| Crystal | Space group | Case | Functional | Result |
|---|---|---|---|---|
| Rb2NbF6 | P-3m1, no. 164 | - | r2SCAN | calculated band gap E_g 0.89 eV |
| Cu2MgGeTe4 | I-42m | - | HSE06 with spin-orbit coupling where it matters, at 300 K | hole density-of-states effective mass (HSE06) 0.60 m₀ |
| Ca3PbTi4O12 | Pm, no. 6 | - | r2SCAN | r2SCAN-calculated ε_inf 5.82 |
| scheelite-type CaMoO4 | - | (0 0 1)-oriented surface | r2SCAN | IP 7.73 eV |
| Zn2TeS | I-42d, no. 122 | - | r²SCAN+rVV10 | net magnetization 0.00 μB per atom |
| Li2CdSiTe4 | I-4 | - | r²SCAN+rVV10 | average volume per atom 30.6 Å³ per atom |
| MgNi2Sb | Fm-3m, no. 225 | - | r²SCAN+rVV10 | formation energy from the elements -0.21 eV/atom |
| CaPdZn | Pnma | - | r2SCAN | formation energy from the elements -0.64 eV/atom |